Computed values

HSE06+D3(BJ) predicts that Se3Ta4Te5 (space group #8) (remark: doubtful: the cell and its end members may not have kept one structure) has an enthalpy of mixing ΔH_mix from the P-3m1 end members TaSe2 and TaTe2 of 11.66 meV/atom.